Simulation summary

1. KBa in #164: DFT-r2SCAN average volume per atom 71.7 A^3/atom
2. PrRh2Si2 in #139: DFT-r2SCAN ΔE_f -1.14 eV atom⁻¹